First-principles data

GeSnO4 (P21/c) by r2SCAN → volume 10.6 Å³/atom
AlInO3 (R3c), (11-20) facet, 5.2 Å film by PBE → ionization potential 6.35 eV
Zn2Al3 (C2/m) by SevenNet-0 (machine-learned potential) → shear modulus (Hill average) 8.58 GPa, Young's modulus (Hill average) 24.58 GPa
Hf2TiNb3N6 (P3m1), carbon-on-nitrogen substitution (site 1 of 6), 1 in 24 by r2SCAN → lattice constant a 3.025 Å, lattice constant c 16.36 Å, mean distance from the doped site to its 6 nearest neighbours 2.219 Å, change in volume per atom 0.246 %